Q: What does r2SCAN linear response give for Mn3SeS2 (I4/mmm) (transition: Néel)?
A: The molecular-field Néel point from a linear-response calculation is 223 K, the θ_CW (linear response) is -442 K, the energy width of the spin-wave dispersion from a linear-response (LR) calculation is 31 meV and the spin-wave speed c from linear-response exchange parameters is 14.2 km/s.

Task: estimate the r2SCAN linear response, mean field result for NiAs-type MnSe (transition: Néel).
Answer: molecular-field Néel point from a linear-response calculation 631 K

Task: estimate the r2SCAN linear response, mean field result for α-MnS (transition: Néel).
Answer: molecular-field Néel point from a linear-response calculation 255 K

Task: estimate the r2SCAN linear response, mean field result for Rb2CrSe2 (Ibam) (transition: Néel).
Answer: molecular-field Néel point from a linear-response calculation 610 K

Q: What does r2SCAN linear response, mean field give for AlCrO3 (R-3) (transition: Néel)?
A: The molecular-field Néel point from a linear-response calculation is 430 K.